First-principles data

[PET-OMat-S (machine-learned potential)] HfS8Ti3 [I-42m, tetragonal]: min. optical phonon freq. at Γ (imag. as negative) = -97.26 1/cm
[rVV10] AlB2N3 [P3m1, trigonal]: cell volume per atom = 9.1 Å³ per atom
[GGA-PBE] HfZrO4 [I41md] (remark: doubtful: it includes the strain energy of another functional's geometry): formation energy from the elements = -3.38 eV atom⁻¹
[PET-OMat-S (machine-learned potential)] AsAuMn [P4/nmm, tetragonal] (remark: not the ground state; without LO-TO splitting): highest optical phonon frequency at Γ = 185 1/cm
[HSE06@PBE] O2SnZn [Imma, orthorhombic], at 2 GPa: calculated lowest direct bandgap = 2.458 eV
[r²SCAN] BiHf2KO6 [P4/mmm, tetragonal]: m_e* = 0.47 m0
[CHGNet 0.3.0 (machine-learned potential)] HfO8V3 [C2/m, monoclinic]: bulk modulus = 215 GPa
[PBE+D3(BJ)] As2S11Se3 [P-1, triclinic], ε = +1.6% along [001], all other strain components zero (remark: doubtful): m_e* = 0.58 m0